DFT results

(010) AgCu2AuSn2 surface [Cmcm], 6.3 Å film / DFT-r2SCAN / density of states N(E) averaged over approximately EF ± 0.2 eV 0.287 states/eV per atom
Sr2LaTe3, thin film exposing the (11-20) face, about 9 Å thick ({110} on the underlying cubic axes), with Ba for the outermost Sr / vdW-DF-cx / density of states N(E) averaged over approximately EF ± 0.2 eV 0.323 states/eV per atom